Ta-doped InGaZnO4 (R3m, 4% of Ga sites, 4.9×10²⁰ cm⁻³), crystal with separate Ga and Zn layers, neutral dopants in a periodic supercell, undoped r2SCAN lattice parameters, without SOC
functional: LAK on r²SCAN geometries
remark: not checked against measurements
mean energy of the second-lowest Ta d level in the conduction band (above the valence band edge): 4.42 eV
bottom of the second-lowest Ta d level in the conduction band (above the valence band edge): 4.37 eV
top of the second-lowest Ta d level in the conduction band (above the valence band edge): 4.47 eV
filling of the second-lowest Ta d level in the conduction band: 0.0 %
share on Ta of the second-lowest Ta d level in the conduction band: 48 %